First-principles data

| crystal | symmetry | method | result |
|---|---|---|---|
| La2Ni4CuGe3 | P-4m2 | DFT-r2SCAN | average QTAIM atomic volume of La 20.4 Å^3; average QTAIM atomic volume of Ni 14.7 Å^3; average QTAIM atomic volume of Cu 14.3 Å^3; average QTAIM atomic volume of Ge 18.1 Å^3 |
| Co$_2$ZnSbO$_6$ | P1, No. 1 | r2SCAN+U | average QTAIM atomic volume of Zn 9.2 Å^3; average QTAIM atomic volume of Co 8.6 Å^3; average QTAIM atomic volume of Sb 9.1 Å^3; average QTAIM atomic volume of O 11.8 Å^3 |
| Fe$_2$ZrScGe$_2$C | Cm, No. 8 | DFT-r2SCAN | average QTAIM atomic volume of Sc 10.8 Å^3; average QTAIM atomic volume of Zr 13.9 Å^3; average QTAIM atomic volume of Fe 12.1 Å^3; average QTAIM atomic volume of Ge 20.5 Å^3; average QTAIM atomic volume of C 13.2 Å^3 |
| LiMnP3O9 | P212121 | r2SCAN+U | average QTAIM atomic volume of Li 3.1 Å^3; average QTAIM atomic volume of Mn 9.8 Å^3; average QTAIM atomic volume of P 2.9 Å^3; average QTAIM atomic volume of O 15.5 Å^3 |
| SnGa$_2$Au$_8$ | C2/m, No. 12 | DFT-r2SCAN | average QTAIM atomic volume of Au 20.6 Å^3; average QTAIM atomic volume of Ga 12.6 Å^3; average QTAIM atomic volume of Sn 17.3 Å^3 |
| In$_2$Au$_9$Sr$_3$ | Immm, No. 71 | DFT-r2SCAN | average QTAIM atomic volume of Sr 18.6 Å^3; average QTAIM atomic volume of Au 25.1 Å^3; average QTAIM atomic volume of In 19.7 Å^3 |
| AuRbI$_2$Br | C2/m, No. 12 | r2SCAN+rVV10 | average QTAIM atomic volume of Rb 31.5 Å^3; average QTAIM atomic volume of Au 22.8 Å^3; average QTAIM atomic volume of I 46.1 Å^3; average QTAIM atomic volume of Br 38.0 Å^3 |
| UIn$_2$I$_4$Cl$_2$ | C2/m, No. 12 | r2SCAN+rVV10 | average QTAIM atomic volume of In 34.6 Å^3; average QTAIM atomic volume of U 20.6 Å^3; average QTAIM atomic volume of I 46.5 Å^3; average QTAIM atomic volume of Cl 31.4 Å^3 |
| Ge2P2S6 | P21/c | DFT-r2SCAN | average QTAIM atomic volume of Ge 20.5 Å^3; average QTAIM atomic volume of P 11.3 Å^3; average QTAIM atomic volume of S 28.0 Å^3 |
| PdCu2Zn6 | P-62m | DFT-r2SCAN | average QTAIM atomic volume of Pd 16.8 Å^3; average QTAIM atomic volume of Cu 13.5 Å^3; average QTAIM atomic volume of Zn 12.9 Å^3 |
| Ru$_4$Nb$_3$Ta | P4/mmm, No. 123 | DFT-r2SCAN | average QTAIM atomic volume of Ta 12.6 Å^3; average QTAIM atomic volume of Nb 13.7 Å^3; average QTAIM atomic volume of Ru 18.3 Å^3 |
| NiSr$_2$Si$_3$ | Fmmm, No. 69 | DFT-r2SCAN | average QTAIM atomic volume of Sr 19.2 Å^3; average QTAIM atomic volume of Ni 20.4 Å^3; average QTAIM atomic volume of Si 24.8 Å^3 |
| GaTaNi$_2$ | P6$_3$/mmc, No. 194 | DFT-r2SCAN | average QTAIM atomic volume of Ni 13.0 Å^3; average QTAIM atomic volume of Ta 14.0 Å^3; average QTAIM atomic volume of Ga 13.0 Å^3 |
| Ni$_2$CoFe$_3$ | Cmmm, No. 65 | DFT-r2SCAN | average QTAIM atomic volume of Fe 10.8 Å^3; average QTAIM atomic volume of Co 11.6 Å^3; average QTAIM atomic volume of Ni 12.1 Å^3 |
| half-Heusler CoTiSb | - | DFT-r2SCAN | average QTAIM atomic volume of Ti 10.8 Å^3; average QTAIM atomic volume of Co 15.4 Å^3; average QTAIM atomic volume of Sb 23.9 Å^3 |
| Pd$_3$Ge | I4/mcm, No. 140 | DFT-r2SCAN | average QTAIM atomic volume of Pd 15.5 Å^3; average QTAIM atomic volume of Ge 12.9 Å^3 |
| Zn$_5$Rh | Immm, No. 71 | DFT-r2SCAN | average QTAIM atomic volume of Rh 17.8 Å^3; average QTAIM atomic volume of Zn 12.7 Å^3 |
| PtPdGe$_4$ | Pnc2, No. 30 | DFT-r2SCAN | average QTAIM atomic volume of Pd 18.4 Å^3; average QTAIM atomic volume of Pt 21.5 Å^3; average QTAIM atomic volume of Ge 17.0 Å^3 |
| Al$_2$AuPtZr$_2$ | P$\bar{6}$m2, No. 187 | DFT-r2SCAN | average QTAIM atomic volume of Zr 14.4 Å^3; average QTAIM atomic volume of Pt 30.9 Å^3; average QTAIM atomic volume of Au 30.0 Å^3; average QTAIM atomic volume of Al 9.1 Å^3 |
| Al$_2$Cu$_4$ZrSc | P4/mmm, No. 123 | DFT-r2SCAN | average QTAIM atomic volume of Sc 10.4 Å^3; average QTAIM atomic volume of Zr 13.7 Å^3; average QTAIM atomic volume of Cu 17.6 Å^3; average QTAIM atomic volume of Al 11.6 Å^3 |
| Rb2Sc2US6 | C2/m | r2SCAN+rVV10 | average QTAIM atomic volume of Rb 27.9 Å^3; average QTAIM atomic volume of Sc 10.3 Å^3; average QTAIM atomic volume of U 19.4 Å^3; average QTAIM atomic volume of S 31.9 Å^3 |
| OsCuNaO$_5$ | C2/c, No. 15 | r2SCAN+U | average QTAIM atomic volume of Na 9.2 Å^3; average QTAIM atomic volume of Cu 11.8 Å^3; average QTAIM atomic volume of Os 9.2 Å^3; average QTAIM atomic volume of O 14.2 Å^3 |
| Ti6IrGa5 | Immm | DFT-r2SCAN | average QTAIM atomic volume of Ti 11.3 Å^3; average QTAIM atomic volume of Ir 23.7 Å^3; average QTAIM atomic volume of Ga 18.4 Å^3 |
| In$_3$PdNa$_3$O$_8$ | R$\bar{3}$m, No. 166 | DFT-r2SCAN | average QTAIM atomic volume of Na 8.1 Å^3; average QTAIM atomic volume of Pd 11.2 Å^3; average QTAIM atomic volume of In 12.1 Å^3; average QTAIM atomic volume of O 14.9 Å^3 |